First-principles data

[hybrid DFT (HSE06)] monoclinic HfO₂, defect pair of Ba at the Hf position and S at the O position (Ba_Hf–S_O), charge +1, spin 1/2, on the O site with 3 Hf at a mean 2.08 Å, about C1 symmetry, nucleus: Hf with 6 O at 2.02 to 2.22 Å and 1 S at 2.48 Å, 2.48 Å from the atom with the most spin (remark: this charge is never the stable one; the isotropic part lacks core polarization): ¹⁷⁷Hf HFC principal value Aii (lowest in magnitude) = -11.3 MHz, ¹⁷⁷Hf HFC principal value Aii (second largest in magnitude) = -12.8 MHz, ¹⁷⁷Hf HFC principal value Aii (greatest in magnitude) = -14.9 MHz